1. silver magnesium zinc fluoride AgMgZnF6 in C2/c, monoclinic: r²SCAN principal EFG component V_zz at the Zn site -5.83 ×10²¹ V/m², EFG asymmetry (Zn) 0.39, magnitude of the Zn quadrupole coupling constant 17.2 MHz, highest Zn NQR frequency 5.02 MHz
2. intermetallic ZrV2Mn3 in P4/mmm, tetragonal: r²SCAN principal EFG component V_zz at the Zr site -7.99 ×10²¹ V/m², EFG asymmetry (Zr) 0.00, magnitude of the Zr quadrupole coupling constant 34.0 MHz, highest Zr NQR frequency 10.2 MHz, principal EFG component V_zz at the V site 0.86 ×10²¹ V/m², EFG asymmetry (V) 0.00
3. silver bismuth chromium oxide AgBiCr2O8 in P-3m1, trigonal: r²SCAN principal EFG component V_zz at the Ag site -4.13 ×10²¹ V/m², EFG asymmetry (Ag) 0.00, principal EFG component V_zz at the Bi site -4.37 ×10²¹ V/m², EFG asymmetry (Bi) 0.00, magnitude of the Bi quadrupole coupling constant 44.6 MHz, highest Bi NQR frequency 7.43 MHz
4. BaNb2V2O11 in R-3m: r²SCAN principal EFG component V_zz at the Ba site -15.9 ×10²¹ V/m², EFG asymmetry (Ba) 0.00, magnitude of the Ba quadrupole coupling constant 90.9 MHz, highest Ba NQR frequency 45.5 MHz, principal EFG component V_zz at the Nb site -1.37 ×10²¹ V/m², EFG asymmetry (Nb) 0.00
5. rubidium sodium calcium chloride RbNaCa2Cl6 in R3, rhombohedral: r2SCAN+rVV10 principal EFG component V_zz at the Rb site 3.84 ×10²¹ V/m², EFG asymmetry (Rb) 0.00, magnitude of the Rb quadrupole coupling constant 12.4 MHz, highest Rb NQR frequency 6.20 MHz, principal EFG component V_zz at the Na site 0.187 ×10²¹ V/m², EFG asymmetry (Na) 0.00
6. Na3TeCl7 in Cm, monoclinic: r2SCAN+rVV10 principal EFG component V_zz at the Te site -5.09 ×10²¹ V/m², EFG asymmetry (Te) 0.48
7. rubidium silver chloride Rb3Ag2Cl5 in Immm, orthorhombic: r2SCAN+rVV10 principal EFG component V_zz at the Ag site 5.48 ×10²¹ V/m², EFG asymmetry (Ag) 0.93
8. lithium manganese hydride Li4MnH6 in Im-3m, cubic: r²SCAN principal EFG component V_zz at the Li site -0.36 ×10²¹ V/m², EFG asymmetry (Li) 0.08, magnitude of the Li quadrupole coupling constant 0.349 MHz, highest Li NQR frequency 0.175 MHz, principal EFG component V_zz at the Mn site -9.15 ×10²¹ V/m², EFG asymmetry (Mn) 0.21
9. lanthanum iron cobalt arsenide LaFeCoAs2 in I-4m2, tetragonal: r²SCAN principal EFG component V_zz at the La site -1.34 ×10²¹ V/m², EFG asymmetry (La) 0.45, magnitude of the La quadrupole coupling constant 6.66 MHz, highest La NQR frequency 1.40 MHz, principal EFG component V_zz at the Fe site -3.63 ×10²¹ V/m², EFG asymmetry (Fe) 0.87
10. intermetallic RuCuAl2 in P4/mmm, tetragonal: r²SCAN principal EFG component V_zz at the Ru site 3.73 ×10²¹ V/m², EFG asymmetry (Ru) 0.00, magnitude of the Ru quadrupole coupling constant 41.5 MHz, highest Ru NQR frequency 12.4 MHz, principal EFG component V_zz at the Cu site -4.87 ×10²¹ V/m², EFG asymmetry (Cu) 0.00
11. SnI3Cl in P21, monoclinic: r2SCAN+rVV10 principal EFG component V_zz at the Sn site 2.78 ×10²¹ V/m², EFG asymmetry (Sn) 0.72, principal EFG component V_zz at the Cl site 22.3 ×10²¹ V/m², EFG asymmetry (Cl) 0.05, magnitude of the Cl quadrupole coupling constant 44.1 MHz, highest Cl NQR frequency 22.0 MHz
12. manganese zirconium titanium selenide MnZrTiSe4 in Cm, monoclinic: r²SCAN principal EFG component V_zz at the Mn site -2.36 ×10²¹ V/m², EFG asymmetry (Mn) 0.39, magnitude of the Mn quadrupole coupling constant 18.8 MHz, highest Mn NQR frequency 5.49 MHz, principal EFG component V_zz at the Zr site -3.45 ×10²¹ V/m², EFG asymmetry (Zr) 0.05
13. NaBa4Sb3O in I4/mcm, tetragonal: r2SCAN+rVV10 principal EFG component V_zz at the Na site 1.00 ×10²¹ V/m², EFG asymmetry (Na) 0.00, magnitude of the Na quadrupole coupling constant 2.52 MHz, highest Na NQR frequency 1.26 MHz, principal EFG component V_zz at the Ba site 8.69 ×10²¹ V/m², EFG asymmetry (Ba) 0.98
14. intermetallic YPd2Cu in I4/mmm, tetragonal: r²SCAN principal EFG component V_zz at the Cu site -6.19 ×10²¹ V/m², EFG asymmetry (Cu) 0.00, magnitude of the Cu quadrupole coupling constant 32.9 MHz, highest Cu NQR frequency 16.5 MHz
15. Mn2CrF6 in P42/mnm: r2SCAN+U principal EFG component V_zz at the Mn site 3.68 ×10²¹ V/m², EFG asymmetry (Mn) 0.80, magnitude of the Mn quadrupole coupling constant 29.4 MHz, highest Mn NQR frequency 8.02 MHz, principal EFG component V_zz at the Cr site 10.7 ×10²¹ V/m², EFG asymmetry (Cr) 0.17
16. Na(O2)2 in P4/mbm, tetragonal: r²SCAN principal EFG component V_zz at the Na site 0.83 ×10²¹ V/m², EFG asymmetry (Na) 0.13, magnitude of the Na quadrupole coupling constant 2.08 MHz, highest Na NQR frequency 1.04 MHz, principal EFG component V_zz at the O site 19.2 ×10²¹ V/m², EFG asymmetry (O) 0.78